First-principles data

## Ti₂GaSn (I4̄m2)
DFT-PBEsol results
electronic DOS in a window of about ±0.2 eV centered on the Fermi energy: 0.650 states/eV per atom
average v_F: 3.307 10⁵ m/s
G_VRH: 68.04 GPa
Young's modulus (Voigt–Reuss–Hill average): 171.7 GPa
c11: 193.9 GPa
c12: 132.6 GPa

## Cs2FeCdC6N6 (Fm-3m), at 2 GPa
DFT-PBEsol results
lowest ω_opt(Γ) (< 0 if imaginary): -90.85 cm-1

## CaPtNiSi₂ (I4̄m2)
DFT-HSE06 results
remark: without LO-TO splitting
maximum zone-center phonon frequency (no LO-TO splitting): 372 cm-1

## Ga₅As₄Sb (I4̄m2)
PET-OMat-S (machine-learned potential) results
c44: 44.83 GPa
ν_VRH: 0.239
Vickers hardness H_V from an empirical formula: 5.319 GPa
aggregate compressional wave velocity V_P: 4.483 km/s
transverse elastic wave velocity in the polycrystal: 2.626 km/s
θ_D^el: 296.3 K